DFT results

amorphous InGaZnO₄ generated with a cooling rate of 3 K/ps, O atom (bonded to 3 Ga; 3.74 Å from the defect) at an O vacancy holding two H (charge 0; as two H on metals; the missing O was bonded to 1 In, 1 Ga and 2 Zn; nearest metals Ga at 1.9 Å, Zn at 2.2 Å, In at 2.4 Å, Zn at 2.5 Å and Ga at 3.5 Å) by r2SCAN (remark: not checked against measurements; a learned potential made the glass; with the core hole its sign may differ) => initial-state O 1s binding-energy shift (relative to its element's mean in the defect-free film) 0.47 eV, initial-state O 1s binding-energy shift (relative to the same atom without the defect) -0.04 eV
Zn_Al at the 180° (101̄0) domain wall in wurtzite AlN, the zigzag inversion boundary IDB*, charge -1, one defect per 93 Å² of wall by PBEsol on r²SCAN+rVV10 geometries (remark: not checked against measurements; uncorrected for its images' field, which can attract the wall) => binding energy to the wall (positive if they attract) 0.052 eV, size of its energy difference between the two domains 0.000 eV
Ir(c-C(CHCH₃)CHCHCHCH)* → Ir* + c-C(CHCH₃)CHCHCHCH* on Ir(111) by RPBE//rev-vdW-DF2 => activation barrier from the adsorbed reactant 1.71 eV
Si(100)-(2×1) slab with one OH at the same end of every dimer in a row and one H at the opposite end, F atom (bonded to Si of the surface; one of 2 alike) of reacted SF6 (split into F4S (with no bond to the surface) and 2 × F (on Si)), coverage 0.85 per nm² by PBEsol ΔSCF on r²SCAN+rVV10 geometries (remark: not checked against measurements; other products may be lower) => core-level F 1s binding-energy shift (relative to F bonded to S in gaseous SF6) -4.71 eV